{"compound": "Mg2FeRu3Os2Si8", "space_group": "P-1", "method": "r²SCAN+rVV10", "density [g/cm³]": 7.65, "energy relative to the most stable decomposition products [meV per atom]": 25, "atomisation energy per atom [eV per atom]": 5.75}
{"compound": "calcium lead vanadium oxide (CaPbV2O8)", "space_group": "Pnnm", "method": "r²SCAN+U", "density [g/cm³]": 4.48, "energy relative to the most stable decomposition products [meV per atom]": 34}
{"compound": "lanthanum copper silicide (La3Cu4Si4)", "space_group": "Immm", "method": "r²SCAN", "density [g/cm³]": 6.10, "energy relative to the most stable decomposition products [meV per atom]": 50, "atomisation energy per atom [eV per atom]": 4.79, "density of states at the Fermi energy [per eV per atom]": 0.39}
{"compound": "Mo3GaSi5", "space_group": "Fmm2", "method": "r²SCAN", "density [g/cm³]": 6.73, "energy relative to the most stable decomposition products [meV per atom]": 41, "atomisation energy per atom [eV per atom]": 5.17, "density of states at the Fermi energy [per eV per atom]": 0.36}
{"compound": "Co2Ti2GeTe", "space_group": "I-42d", "method": "r²SCAN", "density [g/cm³]": 7.32, "energy relative to the most stable decomposition products [meV per atom]": -14, "atomisation energy per atom [eV per atom]": 4.79}
{"compound": "NaLaSiO4", "space_group": "Pnma", "method": "r²SCAN", "density [g/cm³]": 4.15, "energy relative to the most stable decomposition products [meV per atom]": 5, "atomisation energy per atom [eV per atom]": 6.15}
{"compound": "AgPH2S", "space_group": "P4_1", "method": "r²SCAN", "density [g/cm³]": 3.10, "atomisation energy per atom [eV per atom]": 2.86}
{"compound": "Zr3Ni2Si3", "space_group": "P-62m", "method": "r²SCAN", "density [g/cm³]": 6.04, "energy relative to the most stable decomposition products [meV per atom]": 241, "atomisation energy per atom [eV per atom]": 5.76, "density of states at the Fermi energy [per eV per atom]": 0.63}
{"compound": "BiPb2O2I2F", "space_group": "P4/nmm", "method": "r²SCAN+rVV10", "density [g/cm³]": 8.05, "energy relative to the most stable decomposition products [meV per atom]": 73, "atomisation energy per atom [eV per atom]": 3.63}
{"compound": "DyNiTl", "space_group": "P-62m", "method": "r²SCAN", "density [g/cm³]": 11.68, "energy relative to the most stable decomposition products [meV per atom]": 36, "density of states at the Fermi energy [per eV per atom]": 0.91}
{"compound": "gallium rhodium telluride (GaRhTe3)", "space_group": "R3m", "method": "r²SCAN+rVV10", "density [g/cm³]": 6.68, "atomisation energy per atom [eV per atom]": 3.67}
{"compound": "chromium tungsten oxide (Cr2W2O9)", "space_group": "R-3c", "method": "r²SCAN+U", "density [g/cm³]": 7.44, "energy relative to the most stable decomposition products [meV per atom]": 39}
{"compound": "Al2Ca3Ge3O12", "space_group": "Ia-3d", "method": "r²SCAN", "density [g/cm³]": 4.36, "energy relative to the most stable decomposition products [meV per atom]": -53, "atomisation energy per atom [eV per atom]": 5.74, "expt.": "density 4.37 g/cm³ (garnet, powder, buoyancy in n-octane)"}
{"compound": "mercury bismuth antimonide (Hg3Bi4Sb2)", "space_group": "P-1", "method": "r²SCAN+rVV10", "density [g/cm³]": 10.11, "energy relative to the most stable decomposition products [meV per atom]": 56, "atomisation energy per atom [eV per atom]": 1.95, "density of states at the Fermi energy [per eV per atom]": 0.29}
{"compound": "Sn2SeS", "space_group": "Pmc2_1", "method": "r²SCAN+rVV10", "density [g/cm³]": 5.58, "energy relative to the most stable decomposition products [meV per atom]": 5, "atomisation energy per atom [eV per atom]": 3.67}
{"compound": "yttrium trifluoride", "space_group": "Pm-3m", "method": "r²SCAN", "density [g/cm³]": 2.94, "atomisation energy per atom [eV per atom]": 6.06, "expt.": "YF3 (Pnma): density 5.07 g/cm³, cohesive energy 6.14 eV per atom (heats of formation)"}
{"compound": "Ag24NO32As7", "space_group": "I23", "method": "HSE", "density [g/cm³]": 6.49, "energy relative to the most stable decomposition products [meV per atom]": 30}
{"compound": "sodium lithium magnesium oxide (Na6Li6MgO7)", "space_group": "R-3", "method": "r²SCAN+rVV10", "density [g/cm³]": 2.06, "atomisation energy per atom [eV per atom]": 3.50}
{"compound": "Pd2GaSi", "space_group": "P21/m", "method": "r²SCAN", "density [g/cm³]": 8.52, "atomisation energy per atom [eV per atom]": 4.50, "density of states at the Fermi energy [per eV per atom]": 0.232}
{"compound": "neodymium rhodium oxide (NdRhO3)", "space_group": "P2_1/m", "method": "r²SCAN+rVV10", "density [g/cm³]": 8.18, "energy relative to the most stable decomposition products [meV per atom]": 31}
{"compound": "ZnP6ON10", "space_group": "C2/m", "method": "r²SCAN+rVV10", "density [g/cm³]": 3.68, "energy relative to the most stable decomposition products [meV per atom]": -20, "atomisation energy per atom [eV per atom]": 4.79}
{"compound": "Ta2Hf2B2C3", "space_group": "P-6m2", "method": "r²SCAN", "density [g/cm³]": 13.06, "energy relative to the most stable decomposition products [meV per atom]": 8, "atomisation energy per atom [eV per atom]": 8.01, "density of states at the Fermi energy [per eV per atom]": 0.13}
{"compound": "magnesium rubidium phosphate", "space_group": "Pnma", "system": "without spin polarization", "method": "r²SCAN", "density [g/cm³]": 2.95, "atomisation energy per atom [eV per atom]": 5.16}
{"compound": "AgY4Na3Se6S2", "space_group": "R-3m", "method": "r²SCAN", "density [g/cm³]": 4.52, "energy relative to the most stable decomposition products [meV per atom]": 20, "atomisation energy per atom [eV per atom]": 4.60}